First-principles data

Crystal	Symmetry	Functional	V/N [Å³ per atom]
O12 Sc6 Ta1	#148	r2SCAN	11
Ca1 Ga2 O6 Sn1	#148	r2SCAN	13